Task: estimate the harmonic transition-state theory on r2SCAN+rVV10//rev-vdW-DF2 result for the CH3C(O)CHC(CH2)O* + O* → CH2C(O)CHC(CH2)O* + OH* step on the (100) surface of Rh (remark: the same calculation in rev-vdW-DF2 missed its lab check on barriers; a lower path, on which other bonds change too, may exist).
Answer: lg(kf/s⁻¹) at 200 °C, site-normalised, unit coverages 3.1, lg(kf/s⁻¹) at 300 °C, site-normalised, unit coverages 4.8, lg(kf/s⁻¹) at 400 °C, site-normalised, unit coverages 6.0 and base-10 logarithm of the per-site reverse rate constant in s⁻¹ at 300 °C and unit coverages 0.6

Q: What does harmonic transition-state theory on r2SCAN+rVV10//rev-vdW-DF2 give for the reaction MoOCl3* → MoOCl2* + Cl* on Mo(110) precovered with 10.7 CO per nm² (1.12 nm² cell) (remark: the same calculation in rev-vdW-DF2 missed its lab check on clean surfaces' barriers; an adsorbed state may be short-lived; it may split as it lands; the saddle has no imaginary mode on a rigid slab; may be too fast, as any rise to the separated fragments isn't counted)?
A: The log10 of the forward rate coefficient in s⁻¹ at 200 °C is 13.0, the log10 of the forward rate coefficient in s⁻¹ at 300 °C is 13.1 and the log10 of the forward rate coefficient in s⁻¹ at 400 °C is 13.1.

Task: estimate the harmonic transition-state theory on rev-vdW-DF2 result for the reaction SiBr2CH3* → SiBrCH3* + Br* on Si-terminated Mo5Si3(110) (remark: this method missed its lab check on barriers; the saddle is mainly another motion than the bond's breaking).
Answer: log10 of the forward rate coefficient in s⁻¹ at 200 °C 10.7, log10 of the forward rate coefficient in s⁻¹ at 300 °C 11.0, log10 of the forward rate coefficient in s⁻¹ at 400 °C 11.3 and base-10 logarithm of the per-site reverse rate constant in s⁻¹ at 300 °C and unit coverages 2.4

Task: estimate the harmonic transition-state theory on r2SCAN+rVV10//rev-vdW-DF2 result for the transfer of CH3CH(CH3)NC(CH3)NC(CH3)CH3 from adsorbed Ni(CH3CH(CH3)NC(CH3)NC(CH3)CH3) onto the Al-terminated Ni2Al3(10-11) surface leaving Ni as an adatom (remark: the same calculation in rev-vdW-DF2 missed its lab check on barriers; the barrier may be far too high, as the top wasn't joined to the reactant; no saddle, as the path falls straight to the products).
Answer: log10 of the forward rate coefficient in s⁻¹ at 200 °C 8.6, log10 of the forward rate coefficient in s⁻¹ at 300 °C 9.2, log10 of the forward rate coefficient in s⁻¹ at 400 °C 9.6 and base-10 logarithm of the per-site reverse rate constant in s⁻¹ at 300 °C and unit coverages 9.9